Calculated properties

r2SCAN meta-GGA run on InAl2AsSb2 (Cm) finished: mean distance from the As site to its 3 nearest neighbours = 2.508 Å